DFT results

We ran DFT (r2SCAN) on lithium niobite (LiNbO₂) and found that its density is 5.75 g/cc, its decomposition energy ΔEd (compound minus competing phases) is -116 meV/atom and its cohesive energy Ec is 6.03 eV atom⁻¹.
We ran a thermal average over PBEsol's bands (fitted to HSE06's, with spin-orbit coupling) on InSe (space group R3m) and found that its HSE06 conductivity effective mass of electrons is 0.125 m₀.
When NbTeI3 (space group P2/c) (temperature: 300) is calculated with Boltzmann equation in r2SCAN+rVV10, the κl,avg (300 K, phonon BTE, r2SCAN) is 0.75 W/(m·K), the minimum over directions of the lattice thermal conductivity κl at 300 K from r2SCAN Boltzmann transport is 0.39 W/(m·K), the ratio of κL in the most conductive direction to that in the least conductive at 300 K (Boltzmann transport, r²SCAN) is 3.09, the r2SCAN BTE mode-averaged phonon linewidth normalized by frequency at 300 K is 2.60 % and the r2SCAN BTE coherent share of κ_lat at 300 K is 9.00 %.
We ran DFT (r2SCAN) on ScSiSe3 (space group R-3) and found that its mean atomic volume is 25.5 Å^3/atom.
We ran DFT (PBEsol) on VCrGa2 (space group I4/mmm) and found that its shear modulus of elasticity is 68 GPa and its E-modulus is 174 GPa.
When Cd4Sb4AsP3 (space group C2) (temperature: 600, doping: 19) is calculated with scattering in proportion to the density of states in r2SCAN with spin-orbit coupling, the Seebeck coefficient at 600 K and an electron concentration of 10¹⁹ cm⁻³ (scattering rate proportional to the DOS) is -306 uV/K and the Seebeck coefficient α at nh = 10¹⁹ cm⁻³ and T = 600 K with relaxation time τ ∝ 1/DOS is 260 uV/K.
When MgRhBi (space group F4̄3m) is calculated with r2SCAN+rVV10, the shear modulus of elasticity is 32 GPa and the E-modulus is 85 GPa.
When LiN (space group Pnma) is calculated with DFT (r2SCAN), the mean atomic volume is 8.4 Å^3/atom.